Calculated properties

| Formula | Case | Functional | Remark | Result |
|---|---|---|---|---|
| Ga_Si near the interface of the Si3N4-capped polar faces of Al0.25Ga0.75N | 2.8 Å into the amorphous Si3N4 from interface 2, the N face, (000-1), of Al0.25Ga0.75N against Si3N4, at a site bonded to 4 N | r²SCAN | one site in one model; one charge is only metastable; not converged with the cell's size; the same calculation in HSE06 missed its lab check | -1/-2 CTL relative to the Al0.25Ga0.75N VBM 4.37 eV; -1/-3 CTL relative to the Al0.25Ga0.75N VBM 3.98 eV |
| V_Al near the interfaces of SiO2 on polar-terminated Al0.25Ga0.75N | Al0.25Ga0.75N side of interface 2, the N-face (000-1) of Al0.25Ga0.75N facing SiO2, 3.9 Å in, 4 N neighbours | HSE | one site in one model; a metastable level; a broken-symmetry spin state; this method missed its lab check | +1/0 CTL relative to the Al0.25Ga0.75N VBM 0.75 eV; energy from the +1/0 defect transition level up to the Al0.25Ga0.75N CBM 2.97 eV; (+1/0) charge transition level above the VBM of amorphous SiO2 1.68 eV; trap level (+1/0) below E_C of a-SiO2 5.79 eV |
| interstitial H near the interface of Al2O3 on Al0.25Ga0.75N(0001) | 2.1 Å into the amorphous Al2O3 from interface 2, the N face, (000-1), of Al0.25Ga0.75N against Al2O3, bonded to 1 O at charge +1, bonded to 2 Al at charge -1 | HSE | one site in one model; its depth differs with its charge; this method missed its lab check | +1/-1 CTL relative to the Al0.25Ga0.75N VBM 2.84 eV; energy from the +1/-1 defect transition level up to the Al0.25Ga0.75N CBM 0.87 eV; (+1/-1) charge transition level above the VBM of amorphous Al2O3 3.70 eV; trap level (+1/-1) below E_C of a-Al2O3 1.74 eV |